First-principles data

Cs3DyS6Y2 (C2/m, #12) by r2SCAN+rVV10 -> a-axis hole effective mass 0.73 m0, hole eff. mass (b direction) 0.73 m0, out-of-plane hole effective mass (⊥ ab) 4.7 m0
HfNa2Te3 (C2/m, #12) by r2SCAN+rVV10 -> hole effective mass at 2 degrees from the crystallographic a direction 0.24 m0, hole eff. mass (b direction) 0.51 m0, m* of holes at 2° from the normal to (001) 2.9 m0
I6LiNb (C2/m, #12) by r2SCAN+rVV10 -> m* of holes at 18° from the normal to (001) 0.39 m0, hole effective mass at 18 degrees from the crystallographic a direction 0.76 m0, hole eff. mass (b direction) 17 m0
As2Ga5PS3 (Pmm2, #25) by r²SCAN -> a-axis hole effective mass 0.17 m0, hole effective mass along the c axis 1.5 m0, hole eff. mass (b direction) 24 m0
AtBr2La (P21/m, #11) by r2SCAN+rVV10 -> mh* (⊥ bc plane) 0.84 m0, hole eff. mass (b direction) 2.1 m0, hole effective mass along the c axis 3.4 m0
GaIn2Ir (I41/amd, #141) by r²SCAN -> m* of holes parallel to the (001) plane 0.21 m0, hole effective mass along the c axis 0.25 m0
MnTaO4 (C2/m) by r2SCAN+U -> hole eff. mass (b direction) 4.1 m0, hole effective mass at 4 degrees from the crystallographic a direction 14 m0
C11H14OS (P-1) by r2SCAN+rVV10 -> a-axis hole effective mass 1.5 m0, hole mass 2° off the (010) normal 5.4 m0
AgF5H (P-1, #2) by r2SCAN+rVV10 -> a-axis hole effective mass 0.12 m0, m* of holes at 7° from the normal to (001) 4.5 m0, hole mass 5° off the (010) normal 5.8 m0
Ca4GaSb (Pnma, #62) by r²SCAN -> hole eff. mass (b direction) 0.18 m0, a-axis hole effective mass 22 m0
O6OsSrTe (P312, #149) by r²SCAN -> m* of holes parallel to the (001) plane 1.4 m0
IrO6SrTe (P312, #149) by r²SCAN -> m* of holes parallel to the (001) plane 3.0 m0, hole effective mass along the c axis 23 m0